[PBEsol on HSE06 geometries] monoclinic ZrO2 in P21/c, Cr on Zr's site, charge +1, spin 1/2, about C1 symmetry: total spin population on the Cr atoms = 1.02 electrons, total spin population on the O atoms = -0.04 electrons, total spin population on the Zr atoms = 0.03 electrons